Simulation summary

According to HSE06 hybrid DFT, Co on In's site in bixbyite In2O3 (space group Ia-3) (charge +1, spin 1/2, on the In site with 6 O at a mean 2.18 Å, about S6 symmetry, nucleus: In with 6 O at 2.11 to 2.22 Å, 3.82 Å from the atom with the most spin, mean of 6 alike) has an e²Qq/h of ¹¹⁵In of -146 MHz, an EFG asymmetry (Vxx − Vyy)/Vzz of 0.39, a local spin population from Voronoi analysis of 0.001 electrons, an atomic s spin population ρs (PAW sphere) of 0.001 electrons, a p-orbital spin population in the atom's PAW sphere of 0.001 electrons and an integrated d spin density inside the atomic PAW sphere of -0.001 electrons.

At the HSE06 hybrid DFT level, a Zn monovacancy adjacent to an Al dopant on a Zn site (V_{Zn}–Al_{Zn}) in InGaZnO₄ (IGZO) (space group P2/m) (Ga and Zn ordered in rows, charge 0, spin 1/2, about C1 symmetry, nucleus: In with 6 O at 2.10 to 2.28 Å, 4.62 Å from the atom with the most spin) (remark: this charge is never the stable one) shows an e²Qq/h of ¹¹⁵In of 221 MHz, an EFG asymmetry (Vxx − Vyy)/Vzz of 0.72, a local spin population from Voronoi analysis of 0.000 electrons and an atomic s spin population ρs (PAW sphere) of -0.001 electrons.